Fr₂LiPd₃F₁₂ (#166) by r²SCAN => electron density of states mass 1.9 m_e, effective density of conduction states at 300 K 6.3e+19 per cm³, distance to the next conduction band of its spin 0.24 eV, distance to the conduction bottom of the other spin 0.03 eV, hole mass 1.6 m_e, hole density of states mass 2.1 m_e
CaS₃O₁₀ (#14) by r²SCAN => electron density of states mass 0.97 m_e, effective density of conduction states at 300 K 2.4e+19 per cm³, distance to the next conduction band 0.20 eV, hole mass 11 m_e, hole density of states mass 11 m_e, effective density of valence states at 300 K 9.7e+20 per cm³
CaYAgTeSe₂ (#63) by r2SCAN+rVV10 => electron density of states mass 1.3 m_e, effective density of conduction states at 300 K 3.8e+19 per cm³, distance to the next conduction band 0.08 eV, hole mass 0.55 m_e, hole density of states mass 1.2 m_e, effective density of valence states at 300 K 3.1e+19 per cm³
Zn2Ti3O8 (C2/m) by r²SCAN => electron density of states mass 1.8 m_e, effective density of conduction states at 300 K 6e+19 per cm³, distance to the next conduction band 0.47 eV, hole mass 2.3 m_e, hole density of states mass 4.0 m_e, effective density of valence states at 300 K 2e+20 per cm³
C₈H₇N₃O₂ (#2) by r2SCAN+rVV10 => electron density of states mass 9.8 m_e, effective density of conduction states at 300 K 7.7e+20 per cm³, distance to the next conduction band 0.08 eV, hole mass 2.8 m_e, hole density of states mass 5.6 m_e, effective density of valence states at 300 K 3.3e+20 per cm³
BaFe2Cl8 (C2/c) by r2SCAN+U+rVV10 => electron density of states mass 22 m_e, effective density of conduction states at 300 K 2.6e+21 per cm³, distance to the next conduction band of its spin 0.00 eV, hole mass 5.5 m_e, hole mass within layers 7.0 m_e, hole density of states mass 9.3 m_e
AuClF₂ (#52) by r2SCAN+rVV10 => electron density of states mass 2.5 m_e, effective density of conduction states at 300 K 9.9e+19 per cm³, distance to the next conduction band 0.13 eV, hole mass 3.2 m_e, hole density of states mass 3.0 m_e, effective density of valence states at 300 K 1.3e+20 per cm³
C₁₉H₁₁Cl₂MnN₃ (#2) by r2SCAN+rVV10 => electron density of states mass 3.8 m_e, effective density of conduction states at 300 K 1.8e+20 per cm³, distance to the next conduction band of its spin 0.14 eV, distance to the conduction bottom of the other spin 0.09 eV, hole density of states mass 10 m_e, effective density of valence states at 300 K 8.4e+20 per cm³
CsSbH₂Br₈ (#2) by r2SCAN+rVV10 => electron density of states mass 6.3 m_e, effective density of conduction states at 300 K 3.9e+20 per cm³, distance to the next conduction band 3.12 eV, hole mass 2.2 m_e, hole density of states mass 5.1 m_e, effective density of valence states at 300 K 2.9e+20 per cm³
SrPb₃S₄ (#65) by r2SCAN+rVV10 => electron density of states mass 0.35 m_e, effective density of conduction states at 300 K 5.2e+18 per cm³, distance to the next conduction band 0.26 eV, hole mass 0.18 m_e, hole density of states mass 0.21 m_e, effective density of valence states at 300 K 2.4e+18 per cm³
K₃Re₂NCl₁₀ (#139) by r2SCAN+rVV10 => electron density of states mass 3.7 m_e, effective density of conduction states at 300 K 1.8e+20 per cm³, distance to the next conduction band of its spin 0.03 eV, hole mass 8.0 m_e, hole density of states mass 8.4 m_e, effective density of valence states at 300 K 6.1e+20 per cm³
Na₂TlSbCl₆ (#146) by r2SCAN+rVV10 => electron density of states mass 9.5 m_e, effective density of conduction states at 300 K 7.4e+20 per cm³, distance to the next conduction band 0.00 eV, hole mass 1.7 m_e, hole density of states mass 1.6 m_e, effective density of valence states at 300 K 5e+19 per cm³